Calculated properties

[RPBE ΔSCF on r2SCAN+rVV10 geometries] Ru(0001), with a quarter layer of O in hcp hollows (2×2), surface Ru atom (bonded to O and 9 Ru, and to Ga of the adsorbate; 1.1 Å below the adsorbate-free surface's top heavy atom; one of 3 alike) beside reacted GaMe3 (split into CH3Ga (on Ru) and 2 × CH3 (on Ru)), coverage 0.99 per nm² (remark: its lab check passed, but had no case like this; other products may be lower): Ru 3d5/2 core-level binding energy (CLBE, Fermi-level reference, aligned to one measured peak) = 279.88 eV, EB(Ru 3d5/2) − EB(substrate Ru 3d5/2) = -0.11 eV